{"formula": "gaseous W(C5Me5)(C4H6)(NO) (C4H6 has SMILES C=CC=C)", "case": "from the crystal with space group P21/c, 4 formula units per primitive cell, hypothetical packing copied from the Mo analogue", "xc": "rev-vdW-DF2", "dipole moment [D]": 4.80, "mean W-N bond length [Å]": 1.803, "mean W-C bond length [Å]": 2.309}
{"formula": "gaseous GaMeBr", "case": "name: bromo(methyl)gallium", "xc": "ωB97M-V without VV10//ωB97X-D3(BJ)", "dipole moment [D]": 2.70}
{"formula": "gaseous AlH2(iPr-amd)", "case": "iPr-amd: N,N'-diisopropylacetamidinate", "xc": "PBE0-D3(BJ)", "dipole moment [D]": 4.42, "HOMO energy [eV]": -6.32, "calculated HOMO-LUMO gap [eV]": 5.92, "zero-point energy [kJ/mol]": 679.6, "standard entropy at 298 K [J/(mol K)]": 499}
{"formula": "gaseous InF2", "xc": "ωB97X-D3(BJ)", "dipole moment [D]": 3.34}
{"formula": "gaseous SiMe2(OH)", "case": "name: hydroxodimethylsilicon", "xc": "ωB97M-V without VV10//ωB97X-D3(BJ)", "dipole moment [D]": 1.13}
{"formula": "gaseous ZrCpMe", "case": "name: (cyclopentadienyl)(methyl)zirconium", "xc": "ωB97M-V without VV10//ωB97X-D3(BJ)", "dipole moment [D]": 1.79}
{"formula": "isolated neutral Sc–Cu diatomic system", "case": "lowest state found, a positive value means Cu is the positive end of the dipole", "xc": "scalar-relativistic r²SCAN", "dipole moment (1.8 Å apart) [D]": -1.87, "dipole moment (2 Å apart) [D]": -1.05, "dipole moment (2.2 Å apart) [D]": -1.36}
{"formula": "isolated neutral H–Cr diatomic system", "case": "lowest state found, a positive value means Cr is the positive end of the dipole", "xc": "scalar-relativistic r²SCAN", "dipole moment (0.05 Å apart) [D]": 0.35, "dipole moment (0.07 Å apart) [D]": 0.45, "dipole moment (0.1 Å apart) [D]": 0.35, "dipole moment (0.125 Å apart) [D]": 0.23, "dipole moment (0.15 Å apart) [D]": 0.24, "dipole moment (0.2 Å apart) [D]": 0.22}
{"formula": "gaseous MnCpF", "case": "name: (cyclopentadienyl)fluoromanganese", "xc": "ωB97M-V without VV10//ωB97X-D3(BJ)", "dipole moment [D]": 2.77}
{"formula": "gaseous SnHEt2", "case": "name: diethylhydridotin", "xc": "ωB97M-V without VV10//ωB97X-D3(BJ)", "dipole moment [D]": 0.82}
{"formula": "gaseous Ni(CO)3(py)", "case": "name: tricarbonyl(pyridine)nickel", "xc": "ωB97M-V without VV10//ωB97X-D3(BJ)", "dipole moment [D]": 5.94}
{"formula": "gaseous AsMe2(NHMe)", "case": "name: dimethyl(methylamino)arsine", "xc": "ωB97M-V without VV10//ωB97X-D3(BJ)", "dipole moment [D]": 1.11}
{"formula": "gaseous BBr2I", "xc": "ωB97X-D3(BJ)", "dipole moment [D]": 0.14}
{"formula": "gaseous Hf(N(CH3)2)4", "xc": "PBE0-D3(BJ)", "dipole moment [D]": 0.01, "HOMO energy [eV]": -5.77, "calculated HOMO-LUMO gap [eV]": 5.47, "zero-point energy [kJ/mol]": 851.6, "standard entropy at 298 K [J/(mol K)]": 632}
{"formula": "isolated neutral H–Hf diatomic system", "case": "lowest state found, a positive value means Hf is the positive end of the dipole", "xc": "scalar-relativistic r²SCAN", "dipole moment (1.3 Å apart) [D]": 0.72, "dipole moment (1.4 Å apart) [D]": 0.75}
{"formula": "gaseous AlMe2(CH2SiMe3)", "xc": "PBE0-D3(BJ)", "dipole moment [D]": 0.34, "HOMO energy [eV]": -7.18, "calculated HOMO-LUMO gap [eV]": 6.74, "zero-point energy [kJ/mol]": 545.8, "standard entropy at 298 K [J/(mol K)]": 512, "harmonic wavenumber of the strongest infrared band [cm-1]": 749}
{"formula": "an isolated pair of neutral Ga and Tc atoms", "case": "lowest electronic state found, positive if the Tc end is positive", "xc": "scalar-relativistic r²SCAN", "dipole moment (0.3 Å apart) [D]": -1.06, "dipole moment (0.35 Å apart) [D]": -2.23, "dipole moment (0.4 Å apart) [D]": 0.05, "dipole moment (0.45 Å apart) [D]": 0.19, "dipole moment (0.5 Å apart) [D]": 6.25, "dipole moment (0.6 Å apart) [D]": 4.30}
{"formula": "gaseous Ga(OMe)3", "case": "name: trimethoxogallium", "xc": "ωB97M-V without VV10//ωB97X-D3(BJ)", "dipole moment [D]": 0.01}
{"formula": "isolated neutral Si–Sn diatomic system", "case": "lowest state found, a positive value means Sn is the positive end of the dipole", "xc": "scalar-relativistic r²SCAN", "dipole moment (1.3 Å apart) [D]": 0.22, "dipole moment (1.4 Å apart) [D]": 0.33, "dipole moment (1.5 Å apart) [D]": 0.43, "dipole moment (1.6 Å apart) [D]": 0.53, "dipole moment (1.8 Å apart) [D]": 0.69, "dipole moment (2 Å apart) [D]": 0.63}
{"formula": "gaseous AlH2(SiH3)", "case": "name: dihydrido(silyl)aluminium", "xc": "ωB97M-V without VV10//ωB97X-D3(BJ)", "dipole moment [D]": 0.26}
{"formula": "isolated neutral V–Cd diatomic system", "case": "lowest state found, a positive value means Cd is the positive end of the dipole", "xc": "scalar-relativistic r²SCAN", "dipole moment (0.6 Å apart) [D]": -3.28, "dipole moment (0.7 Å apart) [D]": -2.73, "dipole moment (0.8 Å apart) [D]": -2.60, "dipole moment (0.9 Å apart) [D]": -2.91, "dipole moment (1 Å apart) [D]": -3.45, "dipole moment (1.1 Å apart) [D]": -4.06}
{"formula": "an isolated pair of neutral Li and Be atoms", "case": "lowest electronic state found, positive if the Be end is positive", "xc": "scalar-relativistic r²SCAN", "dipole moment (2 Å apart) [D]": -3.20, "dipole moment (2.2 Å apart) [D]": -3.23}
{"formula": "isolated neutral Zn–Bi diatomic system", "case": "lowest state found, a positive value means Bi is the positive end of the dipole", "xc": "scalar-relativistic r²SCAN", "dipole moment (1.4 Å apart) [D]": -0.17, "dipole moment (1.5 Å apart) [D]": -0.49, "dipole moment (1.6 Å apart) [D]": -0.78, "dipole moment (1.8 Å apart) [D]": -1.27, "dipole moment (2 Å apart) [D]": -1.66, "dipole moment (2.2 Å apart) [D]": -1.96}
{"formula": "gaseous FeBr2", "xc": "PBE0-D3(BJ)", "dipole moment [D]": 0.00, "HOMO energy [eV]": -8.31, "calculated HOMO-LUMO gap [eV]": 4.66, "zero-point energy [kJ/mol]": 4.5, "standard entropy at 298 K [J/(mol K)]": 311, "harmonic wavenumber of the strongest infrared band [cm-1]": 404}
{"formula": "an isolated pair of neutral Y and Bi atoms", "case": "lowest electronic state found, positive if the Bi end is positive", "xc": "scalar-relativistic r²SCAN", "dipole moment (2.4 Å apart) [D]": -5.54, "dipole moment (2.6 Å apart) [D]": -6.25}
{"formula": "isolated neutral Hf–Os diatomic system", "case": "lowest state found, a positive value means Os is the positive end of the dipole", "xc": "scalar-relativistic r²SCAN", "dipole moment (1 Å apart) [D]": -1.50, "dipole moment (1.1 Å apart) [D]": -1.55, "dipole moment (1.2 Å apart) [D]": -1.40, "dipole moment (1.3 Å apart) [D]": -1.29, "dipole moment (1.4 Å apart) [D]": -1.36, "dipole moment (1.5 Å apart) [D]": -1.58}
{"formula": "isolated neutral Ru–Te diatomic system", "case": "lowest state found, a positive value means Te is the positive end of the dipole", "xc": "scalar-relativistic r²SCAN", "dipole moment (0.8 Å apart) [D]": 2.56, "dipole moment (0.9 Å apart) [D]": 1.88, "dipole moment (1 Å apart) [D]": 1.56, "dipole moment (1.1 Å apart) [D]": 0.82, "dipole moment (1.2 Å apart) [D]": 0.91, "dipole moment (1.3 Å apart) [D]": 0.73}
{"formula": "gaseous Si(OCH3)(OSiH3)2(OSi(OCH3)2(CH2CH2CH3))", "xc": "ωB97X-D3(BJ)", "dipole moment [D]": 1.64}
{"formula": "isolated neutral Kr–Sn diatomic system", "case": "lowest state found, a positive value means Sn is the positive end of the dipole", "xc": "scalar-relativistic r²SCAN", "dipole moment (1.3 Å apart) [D]": -4.83, "dipole moment (1.4 Å apart) [D]": -5.03, "dipole moment (1.5 Å apart) [D]": -5.11, "dipole moment (1.6 Å apart) [D]": -5.09, "dipole moment (1.8 Å apart) [D]": -4.79, "dipole moment (2 Å apart) [D]": -4.26}
{"formula": "isolated neutral Sc–Hg diatomic system", "case": "lowest state found, a positive value means Hg is the positive end of the dipole", "xc": "scalar-relativistic r²SCAN", "dipole moment (2.2 Å apart) [D]": -1.56, "dipole moment (2.4 Å apart) [D]": -1.52, "dipole moment (2.6 Å apart) [D]": -1.55, "dipole moment (2.8 Å apart) [D]": 0.24}
{"formula": "an isolated pair of neutral Be and Na atoms", "case": "lowest electronic state found, positive if the Na end is positive", "xc": "scalar-relativistic r²SCAN", "dipole moment (0.6 Å apart) [D]": -1.86, "dipole moment (0.7 Å apart) [D]": 3.57, "dipole moment (0.8 Å apart) [D]": 3.81, "dipole moment (0.9 Å apart) [D]": 3.93, "dipole moment (1 Å apart) [D]": 3.98, "dipole moment (1.1 Å apart) [D]": 4.02}
{"formula": "an isolated pair of neutral S and Tc atoms", "case": "lowest electronic state found, positive if the Tc end is positive", "xc": "scalar-relativistic r²SCAN", "dipole moment (0.6 Å apart) [D]": 0.02, "dipole moment (0.7 Å apart) [D]": 3.70, "dipole moment (0.8 Å apart) [D]": 1.46, "dipole moment (0.9 Å apart) [D]": 2.79, "dipole moment (1 Å apart) [D]": 1.81, "dipole moment (1.1 Å apart) [D]": 1.05}